First-principles data

Compound, Case, Theory, Voronoi atomic spin population ρ [electrons], Integrated s spin density inside the atomic PAW sphere [electrons], Local p-channel spin population (PAW-sphere projection) [electrons], d-projected spin magnetization within the atom's PAW sphere [electrons]
diamond cubic Si, "Ge_Si–C_i center, charge -1, spin 1/2, about Cs symmetry, nucleus: Si with 4 Si at 2.37 to 2.44 Å, 3.37 Å from the atom with the most spin", HSE06, 0.039, 0.006, -0.003, 0.005